Calculations on Sc4Ni3In (#12) with HSEsol+SOC yield a density of states within about 0.4 eV of the Fermi energy of 0.461 states/eV per atom.
Calculations on a neutral missing Mg atom (v(Mg)) (next to 2 Ga and 10 Mg) in Mg14CrGa (#187) (periodic cell with 32 atoms) with v2-sregTM yield a density of states within about 0.4 eV of the Fermi energy of 0.415 states/eV per atom, a spin polarisation in the vicinity of the Fermi level of -5.89 % and a largest atomic spin magnetic moment of 3.820 Bohr magnetons.
With r2SCAN+rVV10, we obtain for a Pt dopant on a Rh site (Pt(Rh)) in Rh2AgSn4 (#166) (on 1 of 8 sublattice sites) a density of states within about 0.4 eV of the Fermi energy of 0.386 states/eV per atom.
Calculations on Al substituting for Ga in Mg2Pt3Ga2 (R-3m) (1 in 14) with DFT (r2SCAN) yield a density of states within about 0.4 eV of the Fermi energy of 0.223 states/eV per atom.
Calculations on Ti5Ge2Si (#69) with DFT-PBEsol yield a density of states within about 0.4 eV of the Fermi energy of 1.036 states/eV per atom.
With r2SCAN+SOC, we obtain for Al substituting for Ga (site 2 of 2) in Sc9Ga3O2 (P-3m1) (1 in 6) a density of states within about 0.4 eV of the Fermi energy of 0.837 states/eV per atom.
Calculations on a Pt dopant on a Si site (Pt(Si)) in pentatitanium trisilicide (Ti5Si3) (#193) (on 1 of 12 sublattice sites) with hybrid DFT (HSE06) yield a density of states within about 0.4 eV of the Fermi energy of 0.467 states/eV per atom.
Calculations on a neutral N vacancy in Sr2PtAuN (P4/mmm) (30-atom cell) with DFT (r2SCAN) yield a density of states within about 0.4 eV of the Fermi energy of 0.447 states/eV per atom.
With r2SCAN+SOC, we obtain for neutral antisite Pt on the Cu sublattice (Pt(Cu)) (site 1 of 3) in PtPd4Cu3 (#51) (periodic cell with 32 atoms) a density of states within about 0.4 eV of the Fermi energy of 0.869 states/eV per atom.
Calculations on a Te dopant on a Se site (Te(Se)) (site 1 of 2) in Sc3SbSe2 (#15) (on 1 of 12 sublattice sites) with optB88-vdW yield a density of states within about 0.4 eV of the Fermi energy of 0.591 states/eV per atom.
Calculations on an Ag dopant on an In site (Ag(In)) (8-fold site) in La3YIn4 (#123) (on 1 of 16 sublattice sites) with DFT-PBEsol yield a density of states within about 0.4 eV of the Fermi energy of 0.765 states/eV per atom.
Calculations on neutral antisite Zn on the Mg sublattice (Zn(Mg)) in SrMgPt2Zn (#119) (periodic cell with 25 atoms) with hybrid DFT (HSE06) yield a density of states within about 0.4 eV of the Fermi energy of 0.286 states/eV per atom.
With WC, we obtain for Ta4Nb3C7 (R-3m) a density of states within about 0.4 eV of the Fermi energy of 0.342 states/eV per atom.
With r2SCAN+SOC, we obtain for hexagonal ZrO (P-62m) a density of states within about 0.4 eV of the Fermi energy of 0.053 states/eV per atom.
Calculations on Mg substituting for Ir (13-fold site) in Ir3Si (I4/mcm) (1 in 24) with BEEF-vdW yield a density of states within about 0.4 eV of the Fermi energy of 0.619 states/eV per atom.
With DFT (r2SCAN), we obtain for SnPbSi4CGe5 (R3) a density of states within about 0.4 eV of the Fermi energy of 0.148 states/eV per atom.